Computed values

We ran optB88-vdW//rev-vdW-DF2 on the reaction NH2N* → NHN* + H* on Ir(100) (remark: the same calculation in rev-vdW-DF2 missed its lab check) and found that its forward barrier E<sub>a</sub>,fwd, referenced to the adsorbed reactant is 0.84 eV.